Calculated properties

Calculations on B2S2O9 in C2 (+1% biaxial strain in the (001) plane) with HSE06+D3 yield a volume of 11.0 Å3/atom.